First-principles data

[PBEsol] Ga2S2Te (I4_1md), ε_biax = -0.75% in the (110) plane: calculated E_gap = 1.95 eV